{"formula": "orthorhombic calcium titanate", "sg": "Cmcm, no. 63", "xc": "DFT (PBE)", "formation enthalpy [eV/atom]": -3.14, "experimental value": "CaTiO3 (Pnma): formation enthalpy -1660 kJ/mol (298 K)"}
{"formula": "rhombohedral TiSi₄C₅", "sg": "R3m, no. 160", "xc": "r²SCAN+rVV10", "remark": "doubtful: it includes the strain energy of another functional's geometry", "formation enthalpy [eV/atom]": -0.29}
{"formula": "monoclinic SnGe₂O₆", "sg": "C2, no. 5", "xc": "vdW-DF-cx", "remark": "doubtful: it includes the strain energy of another functional's geometry", "formation enthalpy [eV/atom]": -1.54}
{"formula": "HfZrS4", "sg": "I41/a", "xc": "SevenNet-0+D3(BJ) (machine-learned potential)", "formation enthalpy [eV/atom]": -1.55}
{"formula": "cubic RuZrBa₂O₆", "sg": "Fm3̄m, no. 225", "xc": "RPBE", "formation enthalpy [eV/atom]": -2.37}
{"formula": "orthorhombic tin monoxide", "sg": "Pmn2₁, no. 31", "xc": "r²SCAN+rVV10", "formation enthalpy [eV/atom]": -1.36, "experimental value": "SnO (romarchite, P4/nmm): formation enthalpy -280.71 kJ/mol"}
{"formula": "trigonal PbGeSi₂O₈", "sg": "P3, no. 143", "xc": "revTPSS", "remark": "doubtful: it includes the strain energy of another functional's geometry", "formation enthalpy [eV/atom]": -1.85}
{"formula": "trigonal PbGeMoO₆", "sg": "P312, no. 149", "xc": "rVV10", "formation enthalpy [eV/atom]": -1.83}